Computed values

Crystal  System  Theory  Remark  DOS near E_F (about ±0.2 eV) [states/eV per atom]
ordered W0.5Mo0.5Si2  slab cut parallel to the (010) plane, ~8 Å slab cut parallel to {001} of the tetragonal parent structure, with Al occupying the outermost Si sites  DFT-PBEsol  doubtful  0.748
indium bismuthide (InBi)  slab cut parallel to the (100) plane, roughly 12 angstroms thick  DFT (LDA)  doubtful  0.564